Computed values

At the r2SCAN meta-GGA level, an O atom (bonded to 2 In and 1 Ga; 3.28 Å from the defect) at an O vacancy (charge 0; the missing O was bonded to 1 In, 1 Ga and 1 Zn; nearest metals Ga at 1.5 Å, Zn at 1.7 Å, In at 2.1 Å, Ga at 2.8 Å and Ga at 3.3 Å) in low-density a-InGaZnO4 model with ρ = 5.53 g·cm⁻³ (remark: such values missed their lab check; a learned potential made the glass) shows a ¹⁷O NMR quadrupolar coupling parameter C_Q of 4.61 MHz and an EFG tensor asymmetry of 0.38.